Simulation summary

| compound | space group | functional | result |
|---|---|---|---|
| ordered Sc3.5In1.5N | Cmmm | r2SCAN | mean Bader basin volume (Sc) 12.1 Å³; mean Bader basin volume (In) 36.2 Å³; mean Bader basin volume (N) 14.7 Å³ |
| La2CoF8 | C2/m | r2SCAN+U | mean Bader basin volume (La) 17.9 Å³; mean Bader basin volume (Co) 9.3 Å³; mean Bader basin volume (F) 15.4 Å³ |
| Co6Sn4B | P6_3/mmc | r2SCAN | mean Bader basin volume (Co) 12.1 Å³; mean Bader basin volume (Sn) 19.6 Å³; mean Bader basin volume (B) 7.0 Å³ |
| Zr4Ta2Al3C3 | C2/c | r2SCAN | mean Bader basin volume (Zr) 14.1 Å³; mean Bader basin volume (Ta) 15.8 Å³; mean Bader basin volume (Al) 22.1 Å³; mean Bader basin volume (C) 13.0 Å³ |
| Sr2Au3Zn6 | P-62m | r2SCAN | mean Bader basin volume (Sr) 18.6 Å³; mean Bader basin volume (Au) 28.4 Å³; mean Bader basin volume (Zn) 17.3 Å³ |
| CoNb2O6 | C2/m | r2SCAN+U | mean Bader basin volume (Co) 9.0 Å³; mean Bader basin volume (Nb) 9.1 Å³; mean Bader basin volume (O) 12.7 Å³ |
| SrMnNiP2 | I-4m2 | r2SCAN | mean Bader basin volume (Sr) 18.6 Å³; mean Bader basin volume (Mn) 11.4 Å³; mean Bader basin volume (Ni) 13.0 Å³; mean Bader basin volume (P) 23.3 Å³ |
| NiCuSb2 | P-3m1 | r2SCAN | mean Bader basin volume (Ni) 13.0 Å³; mean Bader basin volume (Cu) 13.5 Å³; mean Bader basin volume (Sb) 23.3 Å³ |